formula & space group & case & theory & remark & diffusion activation energy at constant vacancy concentration [eV] \\
\hline
tetragonal tungsten disilicide & #139 & vacancy-mediated Pd diffusion, on W's site, paired with a vacancy of W & PBEsol on r2SCAN geometries & the same calculation in r2SCAN missed its lab check; may not be converged with the cell's size; an upper bound & 6.41 \\
cubic rhodium aluminide & #221 & vacancy-mediated Y diffusion, on Al's site, paired with a vacancy of Al & DFT (r2SCAN) & this method missed its lab check; an upper bound & 1.92 \\
cubic zirconium mononitride & #225 & vacancy-mediated Ca diffusion, on Zr's site, paired with a vacancy of Zr & optB86b-vdW on r2SCAN geometries & the same calculation in r2SCAN missed its lab check & 4.49 \\
orthorhombic iridium monosilicide & #62 & vacancy-mediated Li diffusion, on Si's site, paired with a vacancy of Si, axes b < a < c & PBEsol on r2SCAN geometries & the same calculation in r2SCAN missed its lab check & 0.72 \\
cubic zirconium monocarbide & #225 & vacancy-mediated Mo diffusion, on Zr's site, paired with a vacancy of Zr & DFT (r2SCAN) & this method missed its lab check; a lower path may be missing & 4.82 \\
hexagonal Ta$_{2}$AlC & #194 & vacancy-mediated Sc diffusion, starting from Sc on Al's site and a vacancy of Al, whose lowest pair has Sc moved to Ta's site & RPBE on r2SCAN geometries & the same calculation in r2SCAN missed its lab check & 0.99 \\
hexagonal titanium diboride & #191 & vacancy-mediated Li diffusion, on Ti's site, paired with a vacancy of Ti & PBEsol on r2SCAN geometries & the same calculation in r2SCAN missed its lab check; may not be converged with the cell's size & 5.52 \\
tetragonal Ru$_{2}$Al$_{3}$ & #139 & vacancy-mediated Mn diffusion, on Al's site, paired with a vacancy of Al & DFT (r2SCAN) & this method missed its lab check; an upper bound & 0.91 \\
hexagonal hafnium diboride & #191 & vacancy-mediated Al diffusion, on Hf's site, paired with a vacancy of Hf & PBEsol on r2SCAN geometries & the same calculation in r2SCAN missed its lab check; may not be converged with the cell's size; an upper bound; a lower path may be missing & 5.59 \\
tetragonal niobium trialuminide & #139 & vacancy-mediated Na diffusion, on Al's site, paired with a vacancy of Al & DFT (r2SCAN) & this method missed its lab check; an upper bound & 1.52 \\
cubic trimolybdenum silicide & #223 & vacancy-mediated Ti diffusion, on Mo's site, paired with a vacancy of Mo & RPBE on r2SCAN geometries & the same calculation in r2SCAN missed its lab check & 2.98 \\
hexagonal Ti$_{2}$AlC & #194 & vacancy-mediated Sc diffusion, on Al's site, paired with a vacancy of Al & DFT (r2SCAN) & this method missed its lab check; a structure wasn't relaxed in its final electronic state & 1.01 \\